{"formula": "wurtzite-stannite copper zinc germanium sulfide", "sg": "No. 31", "case": "Si replacing Ge, 1 of 4 replaced", "xc": "DFT (PBEsol)", "calculated largest E_g near the Fermi energy [eV]": 0.668, "calculated gap between the highest occupied and lowest unoccupied levels [eV]": 0.668, "expt.": "undoped Cu2ZnGeS4 (wurtz-stannite, Pmn21): band gap 2.07 eV (indirect, E parallel to a, extrapolated to 0 K, polarised optical absorption)"}
{"formula": "MgZn2SnSe4", "sg": "No. 121", "xc": "hybrid DFT (HSE06)", "calculated electronic band gap [eV]": 1.39}
{"formula": "gamma-TeO2", "sg": "P212121", "case": "(100) surface, 4.3 Å film", "xc": "r²SCAN+D4", "E_vac − E_CBM [eV]": 2.22}
{"formula": "NiCu2Zn3(1 1 0) surface", "sg": "No. 123", "case": "7.6 Å slab", "xc": "DFT (r2SCAN)", "E_vac − E_F [eV]": 4.46}
{"formula": "211 MAX phase Nb2AlC", "xc": "r²SCAN+SOC", "electronic density of states near the Fermi level (within about 0.4 eV) [states/eV per atom]": 0.350}
{"formula": "MgHg4STe4(1 0 0) surface", "sg": "No. 44", "case": "9.1 Å slab", "xc": "DFT (PBEsol)", "specific surface energy [J/m²]": 0.23}
{"formula": "Sr6Cd4GeP7", "sg": "No. 8", "case": "dopants on mutually distant sites", "xc": "PET-OMat-S (machine-learned potential)", "energy change ΔE on forming the pair from isolated defects [eV]": 0.366}
{"formula": "Mo4C3", "sg": "R3m", "xc": "N12", "remark": "doubtful: it includes the strain energy of another functional's geometry", "formation energy from the elements [eV per atom]": -0.07}
{"formula": "FeSn4", "sg": "P4/mcc", "case": "(101) surface, 4.2 Å film", "xc": "hybrid DFT (HSE06)", "remark": "doubtful: it includes the strain energy of another functional's geometry", "specific surface energy [J/m²]": 0.24}
{"formula": "MgSc2Au4In(11-20) surface", "sg": "No. 166", "case": "7.0 Å slab", "xc": "hybrid DFT (HSE06)", "remark": "doubtful: it includes the strain energy of another functional's geometry", "specific surface energy [J/m²]": 1.07}
{"formula": "Ba3Zn2Sn2", "sg": "No. 12", "case": "neutral Zn vacancy, supercell of 28 atoms", "xc": "DFT (r2SCAN)", "average nearest-neighbor outward relaxation at the defect site [Å]": 0.267, "maximum displacement of a host atom from its unrelaxed position [Å]": 0.388}
{"formula": "Ag2HgGeS2Te2", "sg": "No. 42", "case": "Sb replacing Te, 1 of 8 replaced", "xc": "HLE17", "electronic density of states near the Fermi level (within about 0.4 eV) [states/eV per atom]": 0.132}
{"formula": "BaIrPdIn2", "sg": "P4/nmm", "case": "(100) surface, 9.3 Å film", "xc": "PET-OMat-S (machine-learned potential)", "specific surface energy [J/m²]": 0.65}
{"formula": "HfTiNbN3", "sg": "No. 156", "xc": "DFT (PBEsol)", "bulk modulus B [GPa]": 297}
{"formula": "Mg3RhPd2Ga3", "sg": "No. 189", "xc": "TM", "electronic density of states near the Fermi level (within about 0.4 eV) [states/eV per atom]": 0.418}
{"formula": "ScCuOS(11-20) surface", "sg": "No. 166", "case": "7.2 Å slab", "xc": "HISS", "E_vac − E_CBM [eV]": 3.27}
{"formula": "β-RhBi2(1 1 0) surface", "case": "9.7 Å slab", "xc": "r²SCAN+SOC", "remark": "doubtful: it includes the strain energy of another functional's geometry", "specific surface energy [J/m²]": 0.45}
{"formula": "NbZnGa(1 0 0) surface", "sg": "No. 129", "case": "9.2 Å slab", "xc": "DFT (r2SCAN)", "mean nearest-neighbor separation [Å]": 2.564, "vertical distance between the film's topmost and bottommost nuclei [Å]": 7.913, "shortest nearest-neighbor distance [Å]": 2.493}
{"formula": "Pb4F7I", "sg": "No. 63", "case": "neutral Pb vacancy (11-fold site), supercell size: 24 atoms, reference: pure elements", "xc": "AM05", "remark": "doubtful: it includes the strain energy of another functional's geometry", "E_f [eV]": 6.15}
{"formula": "NbMoCr2C2", "sg": "P4mm", "xc": "PET-OMat-S (machine-learned potential)", "Hill-averaged shear modulus G_H [GPa]": 148.9, "E_VRH [GPa]": 374.4, "c11 [GPa]": 440.1, "c12 [GPa]": 225.7, "c13 [GPa]": 123.0, "c33 [GPa]": 493.1}
{"formula": "PtPd9Sn2", "sg": "No. 123", "xc": "MS1", "electronic density of states near the Fermi level (within about 0.4 eV) [states/eV per atom]": 0.909}
{"formula": "trirutile nickel tantalate(1 0 0) surface", "case": "4.7 Å slab", "xc": "hybrid DFT (HSE06)", "maximum site-projected spin moment [Bohr magnetons]": 1.740}
{"formula": "C14 TiZn2(10-10) surface", "sg": "No. 194", "case": "8.6 Å slab", "xc": "DFT (PBEsol)", "specific surface energy [J/m²]": 1.78}
{"formula": "CsRbTlSb(0 1 0) surface", "sg": "No. 44", "case": "6.2 Å slab", "xc": "optB88-vdW", "E_vac − E_CBM [eV]": 1.51}
{"formula": "TiW2NbO8", "sg": "No. 35", "xc": "DFT (r2SCAN)", "formation energy from the elements [eV per atom]": -2.52}
{"formula": "LaOs2B2", "sg": "No. 70", "case": "neutral Xe interstitial, supercell of 30 atoms", "xc": "SG4", "electronic density of states near the Fermi level (within about 0.4 eV) [states/eV per atom]": 0.346}
{"formula": "ordered Mg0.5Cd0.5Te(0 1 0) surface", "sg": "No. 12", "case": "4.2 Å slab", "xc": "r²SCAN+D4+SOC", "calculated lowest direct band-gap energy E_dir [eV]": 1.503}
{"formula": "orthorhombic platinum silicide", "sg": "No. 62", "case": "Cd replacing Si, 1 of 16 replaced", "xc": "r²SCAN+rVV10", "electronic density of states near the Fermi level (within about 0.4 eV) [states/eV per atom]": 0.222}
{"formula": "Au2Al(1 1 0) surface", "sg": "No. 225", "case": "4.2 Å slab", "xc": "hybrid DFT (HSE06)", "electronic density of states near the Fermi level (within about 0.2 eV) [states/eV per atom]": 0.270}
{"formula": "La2Zr2O5Te2", "sg": "I4/mmm", "case": "(101) surface, 4.1 Å film", "xc": "r²SCAN+D3(BJ)-ATM", "ionization potential [eV]": 4.30}
{"formula": "Ga3Al4PAs6", "sg": "No. 8", "case": "Ge replacing Ga (next to 2 As and 2 P), 1 of 6 replaced", "xc": "DFT (PBEsol)", "calculated largest E_g near the Fermi energy [eV]": 0.714, "calculated gap between the highest occupied and lowest unoccupied levels [eV]": 0.000}
{"formula": "Ba2Mg2Ga", "sg": "No. 2", "case": "Al replacing Ga, 1 of 6 replaced", "xc": "DFT (r2SCAN)", "substitution energy E_sub [eV]": 0.50}